First-principles data

Task: estimate the r²SCAN result for SnRu5Hf4 in P4/mmm, No. 123.
Answer: Bader partial charge averaged over Hf sites 1.60 e, Bader partial charge averaged over Ru sites -1.38 e and Bader partial charge averaged over Sn sites 0.51 e

Task: estimate the r²SCAN result for GaAu3Pd6 in P21/m, No. 11.
Answer: Bader partial charge averaged over Pd sites -0.07 e, Bader partial charge averaged over Au sites -0.12 e and Bader partial charge averaged over Ga sites 0.74 e

Q: What does r²SCAN give for CsAlBP2O9H in P21/c, No. 14?
A: The EFG tensor eigenvalue Vzz for B is -0.24 ×10²¹ V/m², the electric field gradient asymmetry η at the boron nucleus is 0.11, the magnitude of e²qQ/h at the B site is 0.237 MHz and the highest B NQR frequency is 0.119 MHz.

Task: estimate the r²SCAN+U result for InTaVO6 in C2/c.
Answer: magnitude of e²qQ/h at the Ta site 1201 MHz, highest Ta NQR frequency 240 MHz, EFG tensor eigenvalue Vzz for V 5.56 ×10²¹ V/m², electric field gradient asymmetry η at the vanadium nucleus 0.21, magnitude of e²qQ/h at the V site 6.99 MHz and highest V NQR frequency 1.49 MHz